{"compound": "SrAuAl", "space_group": "#62", "method": "r2SCAN with the coupling to phonons", "linear specific heat coefficient at the r2SCAN level [mJ/(mol K²)]": 3.25}